Crystal & Space group & Case & Functional & Remark & Result \\
\hline
diamond cubic Si & Fd-3m & Ge on Si's site next to Zn on Si's site, charge 0, spin 1, about Cs symmetry & DD-PBE0 on HSE06 geometries & the ground state is unsure & combined contribution of all germanium atoms to the net spin magnetisation 0.22 electrons; combined contribution of all silicon atoms to the net spin magnetisation 1.57 electrons; combined contribution of all zinc atoms to the net spin magnetisation 0.21 electrons \\
tetragonal GeO$_2$ & - & nitrogen substitutional on oxygen, charge state +2, total spin 1/2, approximate point group C1 & r2SCAN on HSE06 geometries & this charge is never the stable one & combined contribution of all germanium atoms to the net spin magnetisation 0.00 electrons; combined contribution of all nitrogen atoms to the net spin magnetisation 0.76 electrons; combined contribution of all oxygen atoms to the net spin magnetisation 0.23 electrons \\
zincblende SiGe & - & silicon self-interstitial, C1-like S = 1/2 center in charge state +1 in the ordered alloy & DD-PBE0 on HSE06 geometries & this charge is never the stable one; sensitive to the k-mesh & combined contribution of all germanium atoms to the net spin magnetisation 0.36 electrons; combined contribution of all silicon atoms to the net spin magnetisation 0.64 electrons \\